Calculated properties

N substituting for O close to the interface of SiO₂ with the polar 4H-SiC surfaces, 0.9 Å into the amorphous SiO2 from interface 1, the Si face, (0001), of 4H-SiC against SiO2, at a site bonded to 2 Si | HISS (remark: one site in one model; shallow levels aren't counted; its rebonding leaves an atom further out short of a bond) | equilibrium defect charge at E_F − E_V = 0, referenced to the 4H-SiC valence band: 1 e | equilibrium defect charge with E_F aligned to the bottom of the conduction band of 4H-SiC: -1 e